Computed values

We ran PET-OMAD-S (machine-learned potential) on monoclinic ordered Mg₀.₅Hg₀.₅SnTe₂ (P2/m) and found that its formation energy from the elements is -0.36 eV/atom.
We ran r²SCAN on tetragonal Pb₄CdTe₅ (I4/mmm) (remark: without LO-TO splitting) and found that its top zone-centre optical mode is 127 cm-1.
We ran MACE-MPA-0 (machine-learned potential) on trigonal BiCdTlCl₆ (P312) and found that its stiffness matrix element C44 is 5.25 GPa, its Poisson's ratio (Hill) is 0.331, its longitudinal sound velocity v_l (polycrystalline) is 2.317 km s⁻¹, its S-wave velocity of the polycrystalline material is 1.166 km s⁻¹ and its θ_D from elastic constants is 119.8 K.
We ran HSE06 on BaB2SnO6 (R-3) and found that its calculated direct band gap is 5.998 eV.
We ran LDA on orthorhombic TiGe (Cmcm) and found that its calculated electronic band gap is 0.00 eV.
We ran MS-PBEl on monoclinic scandium niobate (C2/m) and found that its CBM effective mass is 1.04 m_e.
We ran PBEsol on rhombohedral Be₂RbBO₃F₂ (R32) (remark: without LO-TO splitting) and found that its top zone-centre optical mode is 1291 cm-1.
When cubic PtRu₃ (Pm3̄m) is calculated with v2-sregTM, the N(E) within ~0.4 eV of E_F is 1.048 states/eV per atom.
We ran PBEsol on tetragonal scheelite bismuth vanadate (-2% biaxial strain in the (001) plane) and found that its lowest optical phonon frequency at Γ (imaginary shown as negative) is 78.32 cm-1, its mean high-frequency relative permittivity is 7.182, its polarization-averaged long-wavelength refractive index is 2.680 and its n_e − n_o is -0.233. Experiment gives unstrained BiVO4 (phase not stated) a refractive index of 2.45 (at 670 nm, mean index).
When hexagonal ordered Si₀.₅Sn₀.₅ (P6₃mc) is calculated with PET-OMAD-S (machine-learned potential) (remark: without LO-TO splitting), the top zone-centre optical mode is 340 cm-1.
When trigonal Ta₃NaRb₂O₉ (P3̄m1) is calculated with HSE06, the calculated electronic band gap is 3.54 eV.
We ran HISS on cubic TiCu₃LiS₄ (P4̄3m) and found that its compression modulus is 50 GPa.
When NaAg3ZrSe4 (P-43m) (+1% biaxial strain in the (111) plane) is calculated with LDA, the mean atomic volume is 26.0 Å3/atom.
When tetragonal ScBaGeF (P4/nmm) (+2% biaxial strain in the (110) plane) is calculated with BEEF-vdW, the strain energy per atom is 4.291 meV per atom and the average of the two in-plane principal stresses (tension taken as positive) is 1.397 GPa.
When cubic WV₄Ta (F4̄3m) is calculated with HSE06, the lowest optical phonon frequency at Γ (imaginary shown as negative) is 167.5 cm-1.
We ran PBEsol on VCrIr3Ni3 (P-6m2) and found that its compression modulus is 290 GPa.
We ran r2SCAN+SOC on tetragonal PdIrY₂C (P4/mmm) and found that its N(E) within ~0.2 eV of E_F is 0.397 states/eV per atom.
We ran PBEsol on monoclinic SrSF (C2/m) and found that its compression modulus is 52 GPa.
We ran EAM (force field) on hexagonal AlPdZr (P6₃/mmc) and found that its mean atomic volume is 19.0 Å3/atom.
We ran r²SCAN on monoclinic Sn₂Cd₃BaO₈ (Pm) (remark: doubtful) and found that its directionally averaged hole effective mass (harmonic mean) is 2.564 m_e.
When alpha-zinc pyrovanadate (+0.75% shear strain between [010] and [100]) is calculated with LDA, the calculated direct band gap is 2.612 eV.
When rhombohedral Sc₄Ba₃O₉ (R3̄) (+4.5% biaxial strain in the (11-20) plane) is calculated with HSE06, the calculated direct band gap is 4.837 eV.
When tetragonal gallium arsenide (P4₂/mnm) (+2.4% biaxial strain in the (001) plane) is calculated with HSE06, the unit-cell edge length a is 7.109 Å, the lattice parameter c is 3.976 Å, the density is 4.782 g cm⁻³, the average nearest-neighbor distance ⟨d_NN⟩ is 2.465 Å, the minimum distance from Ga to its nearest neighbors is 2.465 Å and the d_max from Ga to its first coordination shell is 2.524 Å. As measured, unstrained GaAs (F-43m) has a density of 5.3 g/cm³ (298 K).
We ran HSE06 on Ti (P6/mmm) (-1.5% uniaxial strain along [0001]) and found that its calculated electronic band gap is 0.00 eV. Experiment gives unstrained Ti (P63/mmc) a band gap of 0 eV (a metal, no gap).